formula  symmetry  theory  shear modulus [GPa]  E [GPa]
NiZr2P2  No. 194  r2SCAN meta-GGA  94  237
V2OF5  P1  r2SCAN+U  43  86